Computed values

r2SCAN+rVV10 predicts that a two-dimensional structure of YCI (space group C2/m, monoclinic) (2-layer-thick film) has a cleavage energy of 0.2 J m⁻².

PET-OMat-S+D3(BJ) (machine-learned potential) predicts that a two-dimensional structure of BiSbSeTe2 (space group R3m, rhombohedral) (1L nanosheet) has a cleavage energy of 0.4 J m⁻².

DFT-LDA gives a two-dimensional structure of GaCCl (space group P-3m1, trigonal) (1L nanosheet) a cleavage energy of 0.2 J m⁻².

PET-MAD-S 1.6+D3(BJ) (machine-learned potential) predicts that a two-dimensional structure of brucite (MgH2O2) (3-layer-thick film) has a cleavage energy of 0.6 J m⁻².

PET-OMAD-S+D3(BJ) (machine-learned potential) gives a two-dimensional structure of ordered Bi2S1.5Te1.5 (space group C2/m, monoclinic) (1L nanosheet) a cleavage energy of 0.6 J m⁻².

r2SCAN+D3(BJ) predicts that a two-dimensional structure of WMoSe3Te (space group C2/m, monoclinic) (2-layer-thick film) has a cleavage energy of 0.5 J m⁻².

r2SCAN+rVV10 predicts that a two-dimensional structure of Sn2GeZnO4 (space group Pm, monoclinic) (2-layer-thick film) has a cleavage energy of 0.4 J m⁻².

PBE+D3(BJ) predicts that a two-dimensional structure of BiInSb2Te6 (space group Cm, monoclinic) (2-layer-thick film) has a cleavage energy of 0.5 J m⁻².

PBE+D3(BJ) gives a two-dimensional structure of HfSSe (space group P3m1, trigonal) (2-layer-thick film) a cleavage energy of 0.4 J m⁻².

DFT-LDA gives a two-dimensional structure of 2H-GaS (3-layer-thick film) a cleavage energy of 0.1 J m⁻².

optB88-vdW predicts that a two-dimensional structure of 1T-PtSe2 (3-layer-thick film) has a cleavage energy of 0.5 J m⁻².

rev-vdW-DF2 gives a sheet of HfNbS4 (space group P2/m) (2 layers) a cleavage energy of 0.5 J m⁻².

rVV10 predicts that a sheet of BiSb5Se3Te6 (space group Cm) (2 layers) has a cleavage energy of 0.4 J m⁻².

PBE+D3(BJ) gives a two-dimensional structure of TiSSe (space group P-3m1, trigonal) (4-layer-thick film) a cleavage energy of 0.5 J m⁻².

PBE+D3(BJ) predicts that a sheet of ZrTiSe4 (space group P2/m) (2 layers) has a cleavage energy of 0.5 J m⁻².

r2SCAN+rVV10 gives a sheet of 3R-WS2 (space group R3m) (1 layer) a cleavage energy of 0.4 J m⁻².